DFT results

## amorphous TiO₂ with 4.1 OH per nm², carrying the product of O-H* + MoO₂Br₂ → O-MoO₂Br* + HBr, H2 adsorbed, cell footprint 1.46 nm²
transition-state theory on r2SCAN+rVV10 results
remark: not checked against measurements; one patch of a glass that a learned potential made; the precursor's own reaction is doubtful
log10(A_des / s⁻¹) for molecular desorption at 250 °C: 12.5
common logarithm of k_des in s⁻¹ for the molecularly adsorbed species leaving intact at 150 °C: 12.5
common logarithm of k_des in s⁻¹ for the molecularly adsorbed species leaving intact at 250 °C: 12.5
common logarithm of k_des in s⁻¹ for the molecularly adsorbed species leaving intact at 350 °C: 12.5
common logarithm of k_des in s⁻¹ for the molecularly adsorbed species leaving intact at 450 °C: 12.5

## OH-terminated amorphous HfO₂ (6.7 OH nm⁻²), reaction O-H* + ZrCl4 → O-ZrCl3* + HCl at a full inhibitor layer of (dimethylamino)trimethylsilane (bound by SiMe3(NMe2) + H* → SiC3H9* + C2H7N; 2.5 per nm²), 1.19 nm² surface unit cell, gas-phase pressure of 10 Pa
transition-state theory on rev-vdW-DF2//r2SCAN+rVV10 results
remark: not checked against measurements; one patch of a glass that a learned potential made; with estimated vibrations
kB T² d ln k/dT for the reaction from the adsorbed state at 250 °C: 0.80 eV
lg(k/s⁻¹) for the reaction starting from the adsorbed state, 250 °C: 5.3
log10 of the reverse rate constant in s⁻¹ at 250 °C: 10.3
log10 of the reaction probability at 250 °C: -6.2

## bare TiN(100), reaction Ru(chd)(CO)3 → Ru(chd)(CO)2* + CO* (Ru(chd)(CO)3 = tricarbonyl(1,3-cyclohexadiene)ruthenium) at a full inhibitor layer of trimethoxy(propyl)silane (bound by Si(nPr)(OMe)3 → SiC5H13O2* + CH3O*; 1.7 per nm²), less one molecule per cell,, 1.78 nm² cell
r2SCAN+rVV10 results
reacting Ru···C separation at the transition state: 3.19 angstrom
reacting C···Ti separation at the transition state: 3.26 angstrom

## hydroxylated wurtzite ZnO(0001) (5.6 bridging OH/nm²), tricarbonyl(trimethylenemethane)ruthenium adsorbed on a full inhibitor layer of (dimethylamino)trimethylsilane (bound by SiMe3(NMe2) + H* → SiC3H9* + C2H7N; 2.8 per nm²), less one molecule per cell,, 1.44 nm² surface unit cell, gas-phase pressure of 10 Pa
transition-state theory on optB88-vdW//r2SCAN+rVV10 results
remark: not checked against measurements; the polar slab has an unscreened field; with estimated vibrations
log10 θeq of the intact molecule at 250 °C, neglecting reactions: -4.9